Computed values

compound; space group; case; method; frequency below which phonons contribute 50% of κ_L in 100 nm grains [cm^-1]; frequency below which phonons contribute 90% of κ_L in 100 nm grains [cm^-1]
Ni2FePdO6; R3, rhombohedral; at 600 K; r2SCAN+U; 100; 225
Cu2BeSnS4; I-42m; at 300 K; r2SCAN; 55; 93
La4Al2O9; P2_1/c, monoclinic; at 300 K; r2SCAN; 51; 241
CaMgF4; C2/c, monoclinic; at 600 K; r2SCAN; 96; 318